{"compound": "LuB2/GaP(110) Schottky contact", "method": "r²SCAN with HSE06 band edges", "remark": "this method failed its lab check", "Schottky barrier Φn [eV]": 1.14, "Schottky barrier Φp [eV]": 1.10}
{"compound": "P42/mnm MoO2(100) contact on P42/mnm MgTa2O6(101)", "method": "r²SCAN+rVV10 with HSE06 band edges", "remark": "this method failed a lab check: a barrier's change between two metals on one substrate", "Schottky barrier Φn [eV]": 1.67, "Schottky barrier Φp [eV]": 2.77}
{"compound": "Pb/Cd2SeTe(110) Schottky contact", "method": "r²SCAN with HSE06 band edges", "remark": "this method failed a lab check: a barrier's change between two contacts on one III–V crystal; this method failed a lab check: a barrier's change between two nitrides or other such compounds on Si or Ge", "Schottky barrier Φn [eV]": 0.01, "Schottky barrier Φp [eV]": 1.09}
{"compound": "MoB/BP(001) Schottky contact", "method": "r²SCAN with HSE06 band edges", "remark": "this method failed its lab check", "Schottky barrier Φn [eV]": 1.59, "Schottky barrier Φp [eV]": 0.35}
{"compound": "Hf3Si2/BeTe(110) Schottky contact", "method": "r²SCAN with HSE06 band edges", "remark": "this method failed a lab check: a barrier's change between two contacts on one III–V crystal; this method failed a lab check: a barrier's change between two nitrides or other such compounds on Si or Ge", "Schottky barrier Φn [eV]": 1.66, "Schottky barrier Φp [eV]": 0.74}
{"compound": "I41/amd Sn(100) contact on P42/mnm GeO2(110)", "method": "r²SCAN+rVV10 with HSE06 band edges", "remark": "this method failed a lab check: a barrier's change between two metals on one substrate", "Schottky barrier Φn [eV]": 0.53, "Schottky barrier Φp [eV]": 3.22}
{"compound": "P-62m Pd2Si(11-21) contact on P42/mnm MgF2(101)", "method": "r²SCAN+rVV10 with HSE06 band edges", "remark": "this method failed a lab check: a barrier's change between two metals on one substrate", "Schottky barrier Φn [eV]": 3.19, "Schottky barrier Φp [eV]": 6.44}
{"compound": "P42/mnm RuO2(101) contact on I-42d CuBS2(110)", "method": "r²SCAN+rVV10 with HSE06 band edges", "remark": "this method failed a lab check: a barrier's change between two metals on one substrate", "Schottky barrier Φn [eV]": 1.94, "Schottky barrier Φp [eV]": 0.80}
{"compound": "a-Al0.7Si0.3O1.65/InAlAs2 insulator-semiconductor interface", "method": "r²SCAN with hybrid band edges", "remark": "a learned potential made the glass; this method failed its lab check", "ΔEc (Al0.7Si0.3O1.65 relative to InAlAs2) [eV]": 2.90, "ΔEv (barrier for holes) [eV]": 3.607}
{"compound": "ZrSi2/GaSb(110) Schottky contact", "method": "r²SCAN with HSE06 band edges", "remark": "this method failed a lab check: a barrier's change between two contacts on one III–V crystal; this method failed a lab check: a barrier's change between two nitrides or other such compounds on Si or Ge", "Schottky barrier Φn [eV]": 0.34, "Schottky barrier Φp [eV]": 0.20}
{"compound": "Ba/Ge(110) Schottky contact", "method": "r²SCAN with HSE06 band edges", "Schottky barrier Φn [eV]": 0.60, "Schottky barrier Φp [eV]": 0.06}
{"compound": "Pm-3m LaPb3(110) on P21/c La2SiO5(100)", "method": "r²SCAN+rVV10 with HSE06 band edges", "remark": "this method failed a lab check: a barrier's change between two metals on one substrate", "Schottky barrier Φn [eV]": 1.56, "Schottky barrier Φp [eV]": 4.68}
{"compound": "I4/mcm CoSn2(110) contact on P63mc CdBr2(0001) [4H polytype]", "method": "r²SCAN+rVV10 with HSE06 band edges", "remark": "this method failed a lab check: a barrier's change between two metals on one substrate", "Schottky barrier Φn [eV]": 0.49, "Schottky barrier Φp [eV]": 3.40}
{"compound": "WSi2/Si(100) Schottky contact, with Pt segregation", "method": "r²SCAN with HSE06 band edges", "remark": "this method failed its lab check", "Schottky barrier Φn [eV]": 0.77, "Schottky barrier Φp [eV]": 0.35}
{"compound": "Fm-3m Pt(100) contact on Pnnm In4Te3(010)", "method": "r²SCAN+rVV10 with HSE06 band edges", "remark": "this method failed a lab check: a barrier's change between two metals on one substrate", "Schottky barrier Φn [eV]": 0.20, "Schottky barrier Φp [eV]": 0.26}
{"compound": "Ni5Ga3/InAs(110) Schottky contact", "method": "r²SCAN with HSE06 band edges", "remark": "this method failed its lab check", "Schottky barrier Φn [eV]": -0.52, "Schottky barrier Φp [eV]": 0.77}
{"compound": "P4/mmm FePd(001) contact on Pnnm FeP2(101)", "method": "r²SCAN+rVV10 with HSE06 band edges", "remark": "this method failed a lab check: a barrier's change between two metals on one substrate", "Schottky barrier Φn [eV]": 0.73, "Schottky barrier Φp [eV]": 0.89}
{"compound": "Zr3Cu4Si2/AlP(110) Schottky contact", "method": "r²SCAN with HSE06 band edges", "remark": "this method failed its lab check", "Schottky barrier Φn [eV]": 0.58, "Schottky barrier Φp [eV]": 1.68}
{"compound": "Sn/CdZnTe2(110) Schottky contact", "method": "r²SCAN with HSE06 band edges", "remark": "this method failed a lab check: a barrier's change between two contacts on one III–V crystal; this method failed a lab check: a barrier's change between two nitrides or other such compounds on Si or Ge", "Schottky barrier Φn [eV]": 0.72, "Schottky barrier Φp [eV]": 0.76}
{"compound": "RhBi2/BAs(001) Schottky contact", "method": "r²SCAN with HSE06 band edges", "remark": "this method failed its lab check", "Schottky barrier Φn [eV]": 1.23, "Schottky barrier Φp [eV]": 0.53}
{"compound": "Cmcm ZrSi2(021) on P-62m CaAgP(10-10)", "method": "r²SCAN+rVV10 with HSE06 band edges", "remark": "this method failed a lab check: a barrier's change between two metals on one substrate", "Schottky barrier Φn [eV]": -0.13, "Schottky barrier Φp [eV]": 0.27}
{"compound": "Mg/SiGe(100) Schottky contact", "method": "r²SCAN with HSE06 band edges", "Schottky barrier Φn [eV]": 0.34, "Schottky barrier Φp [eV]": 0.70}
{"compound": "P63/mmc Cr2AlC(0001) contact on P4/nmm TmOI(001)", "method": "r²SCAN+rVV10 with HSE06 band edges", "remark": "this method failed a lab check: a barrier's change between two metals on one substrate; 4f levels left out", "Schottky barrier Φn [eV]": 0.57, "Schottky barrier Φp [eV]": 3.45}
{"compound": "Pb(111) on MgO(110) (rock salt structure)", "method": "r²SCAN+rVV10 with HSE06 band edges", "Schottky barrier Φn [eV]": 2.99}
{"compound": "Im-3m Na(110) contact on F-43m TiPtGe(110)", "method": "r²SCAN+rVV10 with HSE06 band edges", "remark": "this method failed a lab check: a barrier's change between two metals on one substrate", "Schottky barrier Φn [eV]": 1.22, "Schottky barrier Φp [eV]": 0.28}
{"compound": "Pm-3m TiIr3(110) on Pm-3m LaAlO3(110)", "method": "r²SCAN+rVV10 with HSE06 band edges", "remark": "this method failed a lab check: a barrier's change between two metals on one substrate", "Schottky barrier Φn [eV]": 1.44, "Schottky barrier Φp [eV]": 3.43}
{"compound": "P4/mmm MnPt(110) contact on P21/m Y2S3(10-1)", "method": "r²SCAN+rVV10 with HSE06 band edges", "remark": "this method failed a lab check: a barrier's change between two metals on one substrate", "Schottky barrier Φn [eV]": 0.71, "Schottky barrier Φp [eV]": 1.63}
{"compound": "Zr2Ga/Ge(100) Schottky contact", "method": "r²SCAN with HSE06 band edges", "remark": "this method failed its lab check", "Schottky barrier Φn [eV]": 0.46, "Schottky barrier Φp [eV]": 0.20}
{"compound": "MoP/Si(111) Schottky contact", "method": "r²SCAN with HSE06 band edges", "remark": "this method failed its lab check", "Schottky barrier Φn [eV]": 0.57, "Schottky barrier Φp [eV]": 0.55}
{"compound": "P-3m1 Ti2O(01-11) on Pmc21 AlInN2(100) [wurtzite (11-20)]", "method": "r²SCAN+rVV10 with HSE06 band edges", "remark": "this method failed a lab check: a barrier's change between two metals on one substrate", "Schottky barrier Φn [eV]": 0.37, "Schottky barrier Φp [eV]": 2.15}
{"compound": "P4/nmm PaAs2(001) contact on I4/mmm Ba2PbO4(001)", "method": "r²SCAN+rVV10 with HSE06 band edges", "remark": "this method failed a lab check: a barrier's change between two metals on one substrate", "Schottky barrier Φn [eV]": 0.28, "Schottky barrier Φp [eV]": 2.13}
{"compound": "1L phosphorene/Rh(100) interface", "method": "r²SCAN+rVV10 with HSE06 band edges", "remark": "the sheet didn't stay whole; this method failed a lab check: a barrier's change between two contacts, against spectra", "Schottky barrier Φn [eV]": 0.221, "Schottky barrier Φp [eV]": 1.296}